Compound, Space group, Case, Functional, Remark, Energy of formation [eV]
monoclinic IrAsTe, No. 14, "Ir_i^{0} center, 24-atom simulation cell, with respect to the elemental phases", HSE06, doubtful: it includes the strain energy of another functional's geometry, 3.30